Calculated properties

RbPdAu3C6N6 [P312]; r2SCAN; crystallographic density Dx: 4.697 g/cm^3; mean nearest-neighbour distance: 1.478 Å; lattice parameter a: 6.973 Å; lattice constant c: 7.883 Å; average nearest-neighbor distance at the 6-coordinate Rb site: 3.001 Å